{"compound": "tetragonal FeRh3Al4", "space_group": "P4/mmm", "method": "r²SCAN", "remark": "the magnetic order is undecided", "net spin moment [μB/atom]": 0.07}
{"compound": "Sc4AsSe3", "space_group": "R-3m", "method": "r²SCAN", "mass density [g cm⁻³]": 4.99, "formation energy with respect to competing phases [meV/atom]": 19, "E_coh per atom [eV per atom]": 5.10, "density of states at the Fermi level [per eV per atom]": 0.51}
{"compound": "orthorhombic Rh13Pt3", "space_group": "Amm2", "method": "r²SCAN", "enthalpy of formation [eV per atom]": -0.01}
{"compound": "monoclinic Sc6Te2S", "space_group": "P2_1/c", "method": "r²SCAN", "mass density [g cm⁻³]": 4.53, "formation energy with respect to competing phases [meV/atom]": 61, "E_coh per atom [eV per atom]": 4.55, "density of states at the Fermi level [per eV per atom]": 0.76}
{"compound": "monoclinic Sr2InTaO6", "space_group": "P2_1/c", "method": "HSE", "net spin moment [μB/atom]": 0.00}
{"compound": "CaV2O6", "space_group": "C2/m", "method": "HSE06, on the structure from r2SCANh", "ε_∞ (HSE06)": 3.47}
{"compound": "YPt7Al2", "space_group": "I4/mmm", "system": "(116) surface", "method": "r2SCAN+rVV10", "surface formation energy [J m-2]": 2.03}
{"compound": "monoclinic Sr2Pb3O8", "space_group": "C2/m", "method": "r²SCAN", "κ_ph,a (300 K, r2SCAN BTE) [W m-1 K-1]": 5.08, "lattice contribution to the thermal conductivity along b at 300 K (Boltzmann transport, r2SCAN meta-GGA) [W m-1 K-1]": 5.79, "c-axis phonon thermal conductivity κ_ph at T = 300 K (Boltzmann transport equation, r²SCAN meta-GGA) [W m-1 K-1]": 6.71, "thermal-conductivity-weighted median phonon mean free path at 300 K from r2SCAN BTE calculations [nm]": 73.5, "isotope-pure κ_ph at T = 300 K, averaged over directions (BTE, r2SCAN) [W m-1 K-1]": 5.80, "four-phonon scattering rate of heat-carrying phonons normalized to their total rate at 300 K (Boltzmann equation, r2SCAN functional) [%]": 4.3}
{"compound": "hexagonal KZnP", "space_group": "P6_3/mmc", "method": "r²SCAN", "enthalpy of formation [eV per atom]": -0.59}
{"compound": "tetragonal Sc2Mo", "space_group": "P4/nmm", "method": "r2SCAN+rVV10", "compression modulus [GPa]": 83}
{"compound": "orthorhombic Zr3ZnO", "space_group": "Cmcm", "method": "r2SCAN+rVV10", "net spin moment [μB/atom]": 0.00}
{"compound": "triclinic CeHf7O16", "space_group": "P1", "method": "r2SCAN+rVV10", "G [GPa]": 108, "modulus of elasticity [GPa]": 278}
{"compound": "hexagonal Ca2Pd6P3", "space_group": "P-62m", "method": "r²SCAN", "theoretical energy gap [eV]": 0.00}
{"compound": "tetragonal HfTaN(110) surface", "space_group": "P4/nmm", "method": "GGA-PBEsol", "vacuum work function [eV]": 3.89}
{"compound": "orthorhombic Y2GeP", "space_group": "Cmcm", "method": "r²SCAN", "mean atomic volume [Å^3/atom]": 23.0}
{"compound": "monoclinic La2BC(40-3) surface", "space_group": "C2/m", "method": "r²SCAN", "surface formation energy [J m-2]": 0.72}
{"compound": "triclinic LiNb2O5", "space_group": "P1", "method": "r²SCAN", "largest local moment [μB]": 0.37, "μ_0M [T]": 0.00}
{"compound": "ZrGe2O6", "space_group": "P-31m", "method": "r²SCAN", "max. principal κ_L (300 K, BTE, r2SCAN) [W m-1 K-1]": 17.74}
{"compound": "tetragonal Cu2CdO4", "space_group": "I4_1/a", "method": "r2SCAN+U", "theoretical minimum direct energy gap [eV]": 0.60}
{"compound": "Ta2Ge", "space_group": "Pnma", "method": "the bands' velocities (r2SCAN, with PBEsol's spin-orbit correction)", "plasma frequency (r2SCAN, with any SOC correction) [eV]": 2.53}
{"compound": "trigonal NiTiTeO6(0001) surface", "space_group": "P312", "method": "r2SCAN+U", "remark": "may be polar", "surface formation energy [J m-2]": 1.73}
{"compound": "trigonal Bi2Ge2Se5(0001) surface", "space_group": "P-3m1", "method": "r2SCAN+rVV10", "E_vac − E_VBM [eV]": 5.62}
{"compound": "tetragonal NdBi2O4Cl", "space_group": "P4/mmm", "method": "r²SCAN", "remark": "4f moments left out", "net spin moment [μB/atom]": 0.00}
{"compound": "Cd2ZnSe3", "space_group": "Cc", "method": "r2SCAN+rVV10", "mean atomic volume [Å^3/atom]": 26.2}
{"compound": "Cu2AlBSe4", "space_group": "I-4", "method": "AMSET without the carriers' screening of phonons (r2SCAN's bands fitted to HSE06's, with spin-orbit coupling)", "AMSET hole drift mobility at T = 600 K [cm²/(V s)]": 36, "p-type PF_max (AMSET, 600 K) [μW/(cm K²)]": 19.6, "p-type Seebeck coefficient S (10¹⁹ cm⁻³, 600 K, AMSET) [uV/K]": 415, "maximum p-type thermoelectric figure of merit at 600 K (assumed κ_L)": 0.68, "AMSET hole mobility along the second-best axis at 600 K [cm²/(V s)]": 33, "hole POP scattering rate at 600 K (undoped crystal) [per ps]": 59.4}
{"compound": "orthorhombic LiMn2O(PO4)2", "space_group": "Pnma", "method": "r2SCAN+U", "remark": "without scattering by spins", "average lattice thermal conductivity of the isotopically pure crystal at 300 K (BTE, r2SCAN+U) [W m-1 K-1]": 2.70}
{"compound": "rhombohedral ZnAlSbTe", "space_group": "R3m", "method": "r2SCAN+rVV10", "mean atomic volume [Å^3/atom]": 29.0}
{"compound": "WTeSe", "space_group": "P-3m1", "system": "temperature: 300, mass of: Se, mass: 32.1", "method": "Boltzmann equation in r2SCAN+D4, with Se's mass set to 32.1", "r2SCAN Boltzmann-transport lattice thermal conductivity κ_lat at 300 K, averaged over x, y and z, with the mass of one element artificially changed [W m-1 K-1]": 28.22, "phonon thermal conductivity κ_ph in the highest-κ direction at 300 K, from the Boltzmann equation with r2SCAN and a modified mass for one element [W m-1 K-1]": 41.39, "smallest principal component of the lattice thermal conductivity tensor at 300 K from the Boltzmann transport equation with r²SCAN and a modified mass for one element [W m-1 K-1]": 1.89, "ratio of κ_ph along the most conductive direction to that along the least conductive at 300 K with one element assigned a different mass (Boltzmann transport, r²SCAN meta-GGA)": 21.92, "r2SCAN BTE isotope-pure κ_ph at T = 300 K, averaged over directions, with one element assigned a different mass [W m-1 K-1]": 30.75, "mean fractional linewidth ⟨Γ/ω⟩ at T = 300 K from the phonon BTE (r2SCAN, one element assigned a different mass) [%]": 0.20}
{"compound": "orthorhombic CdAsP", "space_group": "Pna2_1", "method": "DD-r2SCANH with spin-orbit coupling", "theoretical energy gap [eV]": 1.89}
{"compound": "tetragonal In2AsSe", "space_group": "P4/mmm", "method": "r²SCAN", "enthalpy of formation [eV per atom]": -0.41}
{"compound": "cubic Mg2GeO4", "space_group": "Fd-3m", "method": "Boltzmann equation in r2SCAN", "coherence fraction κ_C/(κ_P + κ_C) at 300 K from r2SCAN BTE calculations [%]": 2.01, "ratio of κ_L in the most conductive direction to that in the least conductive at 300 K (Boltzmann transport, r²SCAN)": 1.00, "lowest principal lattice thermal conductivity at 300 K from the phonon Boltzmann equation with r2SCAN force constants [W m-1 K-1]": 34.19, "average relative linewidth ⟨Γ/ω⟩ at 300 K from the r2SCAN phonon Boltzmann equation [%]": 0.76, "average lattice thermal conductivity at 300 K (r2SCAN) [W m-1 K-1]": 34.19}
{"compound": "NaCl-type PaN(311) surface", "method": "r²SCAN", "surface formation energy [J m-2]": 2.15}